Computed values

Formula  Space group  Functional  Result  observed
NaCo8Al6Sb2  P4/mmm  r2SCAN meta-GGA  mass density 6.28 g/cm³; signed distance to the hull of all other phases (positive above) 98 meV per atom; cohesive energy 4.20 eV atom⁻¹; density of states at the Fermi energy 0.26 per eV per atom  -
Li2MgZnAs2  I-42d  r2SCAN meta-GGA  mass density 3.82 g/cm³; signed distance to the hull of all other phases (positive above) 14 meV per atom; cohesive energy 2.76 eV atom⁻¹  -
Mg16Zn16OTe31  Cmm2  HSEsol  mass density 4.72 g/cm³; signed distance to the hull of all other phases (positive above) 59 meV per atom  -
Ir16Ge19B  P1  r2SCAN meta-GGA  mass density 12.87 g/cm³; signed distance to the hull of all other phases (positive above) 29 meV per atom; cohesive energy 5.71 eV atom⁻¹; density of states at the Fermi energy 0.16 per eV per atom  -
Sn(SO4)F2  P2_1/c  r2SCAN meta-GGA  mass density 4.18 g/cm³; signed distance to the hull of all other phases (positive above) 45 meV per atom; cohesive energy 4.19 eV atom⁻¹  -
Ni5Ga3B2  P4/mbm  r2SCAN meta-GGA  mass density 8.28 g/cm³; signed distance to the hull of all other phases (positive above) 147 meV per atom; cohesive energy 4.63 eV atom⁻¹; density of states at the Fermi energy 0.34 per eV per atom  -
Ca3Al7Si5  P31m  r2SCAN meta-GGA  mass density 2.31 g/cm³; cohesive energy 3.91 eV atom⁻¹; density of states at the Fermi energy 0.236 per eV per atom  -
CrHf2N4  Pnma  r2SCAN meta-GGA  mass density 10.63 g/cm³; signed distance to the hull of all other phases (positive above) 151 meV per atom; cohesive energy 6.40 eV atom⁻¹; density of states at the Fermi energy 0.22 per eV per atom  -
NaBa4B3N6  Im-3m  r2SCAN+rVV10  mass density 4.68 g/cm³; signed distance to the hull of all other phases (positive above) -44 meV per atom; cohesive energy 5.35 eV atom⁻¹  density 4.61 g/cm³ (cubic, calculated from X-ray cell)
Li2Ta7C6N2  P-3m1  r2SCAN meta-GGA  mass density 11.52 g/cm³; signed distance to the hull of all other phases (positive above) 33 meV per atom; cohesive energy 7.47 eV atom⁻¹; density of states at the Fermi energy 0.27 per eV per atom  -
Mg2SiO4  Fd-3m  r2SCAN meta-GGA  mass density 3.57 g/cm³; signed distance to the hull of all other phases (positive above) 55 meV per atom; cohesive energy 5.80 eV atom⁻¹  density 3.56 g/cm³ (spinel, 298 K)
Ba3SnSi3Se  Cc  r2SCAN+rVV10  mass density 4.57 g/cm³; signed distance to the hull of all other phases (positive above) 18 meV per atom; cohesive energy 4.39 eV atom⁻¹  -